Computed values

compound & system & theory & remark & result \\
\hline
Mo(110)/a-Al$_{2}$O$_{3}$/Mo(110) MIM structure with 6.2 added oxygen atoms per nm² & O atom (bonded to 3 Al at 1.76 to 1.94 Å; 2.7 Å from the defect's centre; 3.6 Å into the amorphous Al2O3 from the electrode's outer plane) at interstitial Cl (2.2 Å into the amorphous Al2O3 from the electrode's outer plane) in a stack & r²SCAN ΔSCF & atoms' shifts narrowly missed their lab check; one small model of the interface; the stack has a lower, rebuilt form; includes a wider rearrangement of the stack; the shift's zero is unsure by a few tenths of an eV & E$_{B}$(O 1s) − ⟨E$_{B}$⟩(O 1s in defect-free amorphous Al$_{2}$O$_{3}$, 3–5.5 Å from the metal) -0.57 eV \\
bare Ru(0001) & band of the symmetric N-C stretch of CH3 bonded to N (4 modes per cell) at the reacting site after the step Hf(NMe2)4 → Hf(NMe2)3* + NMe2*, 1.0 nm² cell & rev-vdW-DF2 & not checked against measurements; the product may have lower forms & surface-normal component of the infrared intensity per cell 44 km/mol \\
adlayer of atomic F on Al/Cu-terminated θ-CuAl$_{2}$(101) & 1.41 nm² surface supercell & rev-vdW-DF2 & not checked against measurements; the surface itself rearranges; at best metastable in rev-vdW-DF2; lies above a mixture of thinner and denser layers in rev-vdW-DF2 & mean energy of formation per adsorbate from F$_{2}$(g) at 8.5 per nm² -4.22 eV \\
a-HfO$_{2}$ on a-In$_{3}$GaZn$_{2}$O$_{8}$ & O atom (bonded to 4 Hf at 2.09 to 2.51 Å; 1.9 Å into the amorphous HfO2 from the interface) in a stack & r²SCAN ΔSCF on HSE06 geometries & atoms' shifts narrowly missed their lab check; one small model of the interface & O 1s chemical shift from the average binding energy in the bulk-like region of the amorphous HfO$_{2}$ 0.10 eV \\